ordered Cd0.8Zn0.2Te (R3m, no. 160) by HSE06 + spin-orbit coupling => undoped thermopower S at 600 K with relaxation time inversely proportional to the DOS -1078 uV/K